Crystal; Case; Method; Remark; Result
bare rutile TiO2(110); ordered monolayer of the sulfonic acid C18H38O3S (R-SO3H → RSO3* + H*, R = octadecyl, H* on a surface anion), 5.23 molecules per nm², 2 per cell; optB88-vdW on rev-vdW-DF2 geometries; "not checked against measurements; sensitive to the slab's thickness; not every molecule is bonded to the surface; protons moved, so the layer isn't quite the equation's product"; average reaction energy per adsorbate (uncoated surface and gas as reference, negative = favourable) -3.72 eV
bare wurtzite ZnO(10-10); ordered monolayer of the thiol C11H24OS (R-SH → RS* + H*, R = 11-hydroxyundecyl, H* on a surface anion), 4.47 molecules per nm², 3 per cell; optB88-vdW on rev-vdW-DF2 geometries; not checked against measurements; average reaction energy per adsorbate (uncoated surface and gas as reference, negative = favourable) -3.15 eV
bare (110) surface of RuO2; ordered monolayer of the sulfonic acid C4H10O3S (R-SO3H → RSO3* + H*, R = butyl, H* on a surface anion), 5.1 molecules per nm², 2 per cell; r2SCAN+rVV10 on rev-vdW-DF2 geometries; "not checked against measurements; r2SCAN+rVV10's magnetism here may be an artefact; not every molecule is bonded to the surface; without spin, though the layer may be magnetic"; average reaction energy per adsorbate (uncoated surface and gas as reference, negative = favourable) -2.33 eV
clean Ru(0001); ordered monolayer of the carboxylic acid C12H22O2 (R-COOH → RCOO* + ½ H2, R = undec-10-enyl), 5.29 molecules per nm², 1 per cell; optB88-vdW on rev-vdW-DF2 geometries; not checked against measurements; average reaction energy per adsorbate (uncoated surface and gas as reference, negative = favourable) -2.51 eV
bare AlN(10-10); ordered monolayer of the carboxylic acid C8H8O2 (R-COOH → RCOO* + H*, R = benzyl, H* on a surface anion), 4.32 molecules per nm², 2 per cell; rev-vdW-DF2; not checked against measurements; "average reaction energy per adsorbate (uncoated surface and gas as reference, negative = favourable) -4.36 eV; monolayer formation energy per unit area from the uncoated surface and the gas (negative if favourable) -18.8 eV/nm²"
bare rutile GeO2(110); ordered monolayer of the thiol C18H38S (R-SH → RS* + H*, R = octadecyl, H* on a surface anion), 3.74 molecules per nm², 2 per cell; BEEF-vdW on rev-vdW-DF2 geometries; "not checked against measurements; sensitive to the slab's thickness"; average reaction energy per adsorbate (uncoated surface and gas as reference, negative = favourable) -1.87 eV
clean Co(0001); ordered monolayer of the phosphonic acid C12H11O3P (R-PO(OH)2 → RPO3H* + ½ H2, R = biphenyl-4-yl), 3.17 molecules per nm², 1 per cell; r2SCAN+rVV10 on rev-vdW-DF2 geometries; not checked against measurements; "average reaction energy per adsorbate (uncoated surface and gas as reference, negative = favourable) -2.54 eV; WF of the uncoated surface 5.11 eV"
bare Pt(111); ordered monolayer of the carboxylic acid C7H6O2 (R-COOH → RCOO* + ½ H2, R = phenyl), 3.75 molecules per nm², 1 per cell; BEEF-vdW on rev-vdW-DF2 geometries; not checked against measurements; "average reaction energy per adsorbate (uncoated surface and gas as reference, negative = favourable) -0.20 eV; WF of the uncoated surface 5.93 eV"
bare tetragonal W2N(001), of the β-Mo2N type; ordered monolayer of the thiol C18H38S (R-SH → RS* + ½ H2, R = octadecyl), 3.64 molecules per nm², 2 per cell; optB88-vdW on rev-vdW-DF2 geometries; "not checked against measurements; the uncoated surface has a lower, rebuilt form"; average reaction energy per adsorbate (uncoated surface and gas as reference, negative = favourable) -4.35 eV
4H-SiC(0001) slab whose top Si atoms each carry one OH; ordered monolayer of the aminosilane C10H12F5NSi (O-H* + R-SiMe2(NMe2) → O-SiMe2R* + HNMe2, R = pentafluorophenyl), 2.44 molecules per nm², 1 per cell; BEEF-vdW on rev-vdW-DF2 geometries; "not checked against measurements; on the hexagonally stacked one of this polytype's two terraces"; average reaction energy per adsorbate (uncoated surface and gas as reference, negative = favourable) 0.64 eV
bare (100) surface of MgO; ordered monolayer of the carboxylic acid C5H10O2 (R-COOH → RCOO* + H*, R = butyl, H* on a surface anion), 4.55 molecules per nm², 2 per cell; r2SCAN+rVV10 on rev-vdW-DF2 geometries; not checked against measurements; average reaction energy per adsorbate (uncoated surface and gas as reference, negative = favourable) -1.95 eV
H-terminated Si(110) (one H per surface Si atom); ordered monolayer of the alkyne C6H10 (Si-H* + R-C≡CH → Si-CH=CHR*, R = butyl), 4.79 molecules per nm², 2 per cell; BEEF-vdW on rev-vdW-DF2 geometries; not checked against measurements; average reaction energy per adsorbate (uncoated surface and gas as reference, negative = favourable) -2.04 eV
clean Pd(111); ordered monolayer of the thiol C10H5F17S (R-SH → RS* + ½ H2, R = 1H,1H,2H,2H-perfluorodecyl), 3.05 molecules per nm², 1 per cell; rev-vdW-DF2; "not checked against measurements; r2SCAN+rVV10's magnetism here may be an artefact"; "average reaction energy per adsorbate (uncoated surface and gas as reference, negative = favourable) -2.20 eV; monolayer formation energy per unit area from the uncoated surface and the gas (negative if favourable) -6.7 eV/nm²; WF of the uncoated surface 5.57 eV"
clean Rh(111); ordered monolayer of the sulfonic acid C18H38O3S (R-SO3H → RSO3* + ½ H2, R = octadecyl), 4.6 molecules per nm², 2 per cell; BEEF-vdW on rev-vdW-DF2 geometries; not checked against measurements; "average reaction energy per adsorbate (uncoated surface and gas as reference, negative = favourable) -1.67 eV; WF of the uncoated surface 5.36 eV"
H-terminated Ge(111) (one H per surface Ge atom); ordered monolayer of the alkene C8H8 (Ge-H* + R-CH=CH2 → Ge-CH2CH2R*, R = phenyl), 3.61 molecules per nm², 2 per cell; BEEF-vdW on rev-vdW-DF2 geometries; not checked against measurements; average reaction energy per adsorbate (uncoated surface and gas as reference, negative = favourable) -1.36 eV
hydroxylated α-Al2O3(1-102) with 4.1 μ1-OH and 4.1 bridging OH per nm²; ordered monolayer of the silanetriol C18H40O3Si (O-H* + R-Si(OH)3 → O-Si(OH)2R* + H2O, R = octadecyl), 4.11 molecules per nm², 1 per cell; rev-vdW-DF2; "not checked against measurements; the silanes aren't cross-linked"; "average reaction energy per adsorbate (uncoated surface and gas as reference, negative = favourable) -3.14 eV; monolayer formation energy per unit area from the uncoated surface and the gas (negative if favourable) -12.9 eV/nm²"
bare tetragonal SrTiO3(001), SrO-ended; ordered monolayer of the phosphonic acid C4H11O3P (R-PO(OH)2 → RPO3H* + H*, R = butyl, H* on a surface anion), 2.2 molecules per nm², 2 per cell; optB88-vdW on rev-vdW-DF2 geometries; "not checked against measurements; protons moved, so the layer isn't quite the equation's product; includes a rearrangement of the surface"; average reaction energy per adsorbate (uncoated surface and gas as reference, negative = favourable) -3.97 eV
unpassivated (001) face of β-Mo2N; ordered monolayer of the amine C4H11N (R-NH2 → RNH2*, R = butyl), 3.69 molecules per nm², 2 per cell; r2SCAN+rVV10 on rev-vdW-DF2 geometries; "not checked against measurements; r2SCAN+rVV10's magnetism here may be an artefact; the uncoated surface has a lower, rebuilt form"; average reaction energy per adsorbate (uncoated surface and gas as reference, negative = favourable) -1.51 eV
clean Ir(111); ordered monolayer of the phosphonic acid C6H7O3P (R-PO(OH)2 → RPO3* + H2, R = phenyl), 3.93 molecules per nm², 2 per cell; optB88-vdW on rev-vdW-DF2 geometries; "not checked against measurements; a thicker slab probably binds a little more strongly"; average reaction energy per adsorbate (uncoated surface and gas as reference, negative = favourable) -1.40 eV
bare (100) surface of TiN; ordered monolayer of the alcohol C8H18O (R-OH → RO* + ½ H2, R = octyl), 3.2 molecules per nm², 2 per cell; BEEF-vdW on rev-vdW-DF2 geometries; not checked against measurements; "average reaction energy per adsorbate (uncoated surface and gas as reference, negative = favourable) -1.59 eV; WF of the uncoated surface 3.15 eV"
clean Au(111); ordered monolayer of the sulfonic acid C18H38O3S (R-SO3H → RSO3* + ½ H2, R = octadecyl), 4.58 molecules per nm², 1 per cell; rev-vdW-DF2; "not checked against measurements; without the herringbone reconstruction"; "average reaction energy per adsorbate (uncoated surface and gas as reference, negative = favourable) -1.59 eV; monolayer formation energy per unit area from the uncoated surface and the gas (negative if favourable) -7.3 eV/nm²; WF of the uncoated surface 5.44 eV"
clean Cu(100); ordered monolayer of the thiol C11H25NS (R-SH → RS* + ½ H2, R = 11-aminoundecyl), 4.51 molecules per nm², 2 per cell; rev-vdW-DF2; "not checked against measurements; without the metal adatoms that real thiolates bind"; "average reaction energy per adsorbate (uncoated surface and gas as reference, negative = favourable) -2.39 eV; monolayer formation energy per unit area from the uncoated surface and the gas (negative if favourable) -10.8 eV/nm²"
bare NiAl(110); ordered monolayer of the phosphonic acid C12H24F3O3P (R-PO(OH)2 → RPO3H* + ½ H2, R = 12,12,12-trifluorododecyl), 3.46 molecules per nm², 2 per cell; rev-vdW-DF2; not checked against measurements; "average reaction energy per adsorbate (uncoated surface and gas as reference, negative = favourable) -3.23 eV; monolayer formation energy per unit area from the uncoated surface and the gas (negative if favourable) -11.2 eV/nm²; WF of the uncoated surface 4.92 eV"
bare Ti(0001); ordered monolayer of the amine C18H39N (R-NH2 → RNH2*, R = octadecyl), 5.39 molecules per nm², 2 per cell; r2SCAN+rVV10 on rev-vdW-DF2 geometries; "not checked against measurements; r2SCAN+rVV10's magnetism here may be an artefact; without spin, though the layer may be magnetic"; average reaction energy per adsorbate (uncoated surface and gas as reference, negative = favourable) -2.56 eV